| Crystal | Case | Method | Remark | Orders of magnitude in uptake-rate ratio, oxidized Mo over SiO2, at 150 °C | Orders of magnitude in uptake-rate ratio, oxidized Mo over SiO2, at 250 °C | Orders of magnitude in uptake-rate ratio, oxidized Mo over SiO2, at 350 °C |
|---|---|---|---|---|---|---|
| OH-terminated amorphous MoO3 (4.1 groups/nm², a model for natively oxidized Mo) relative to OH-terminated amorphous SiO2 (4.1 groups/nm²) | initial uptake of tetrakis(ethylmethylamido)hafnium with no inhibitor, 10 Pa precursor partial pressure | transition-state theory on optB88-vdW//r2SCAN+rVV10 (no better than guessing on published processes) | r2SCAN+rVV10 missed its lab check on sticking probabilities; first steps on ideal surfaces, not a film's selectivity; one patch of a glass that a learned potential made; the slab has a lower form; this approach missed its lab check on selectivity; uptake on SiO2 may be too high; uptake on oxidised Mo may be too high | 0.0 | 0.0 | 0.0 |